{"formula": "Ru(0001)-p(2×2)-O (θ = 1/4, hcp sites)", "case": "O atom (bonded to H and C; donating an H bond to O) of intact adsorbed CF3COOH, areal coverage of 0.99 per square nanometer", "xc": "r²SCAN ΔSCF on r²SCAN+rVV10 geometries", "remark": "not checked against measurements", "XPS chemical shift of O 1s vs. O bonded to H and C in the free CF3COOH molecule, corrected by adding the adsorbate-free surface's work function [eV]": -2.88, "initial-state part of the O 1s shift (relative to O bonded to H and C in gaseous CF3COOH, after adding the adsorbate-free surface's work function) [eV]": 0.11, "final-state (screening) part of the O 1s shift (relative to O bonded to H and C in gaseous CF3COOH, after adding the adsorbate-free surface's work function) [eV]": -2.99}